| crystal | case | theory | remark | core-level Cu 2p3/2 binding energy (from the Fermi level, calibrated to one measured line) [eV] | core-level Cu 2p3/2 binding-energy shift (relative to the substrate's own line) [eV] | initial-state part of the Cu 2p3/2 shift (relative to the substrate's own line) [eV] | final-state (screening) part of the Cu 2p3/2 shift (relative to the substrate's own line) [eV] |
|---|---|---|---|---|---|---|---|
| clean Cu(111) surface | surface Cu atom (bonded to 9 Cu, and to Al of the adsorbate; level with the adsorbate-free surface's top heavy atom; one of 2 alike) beside intact adsorbed AlMe2(OiPr), coverage 0.67 per nm² | r²SCAN ΔSCF on r²SCAN+rVV10 geometries | its lab check passed, but had no case like this | 932.73 | -0.07 | -0.15 | 0.08 |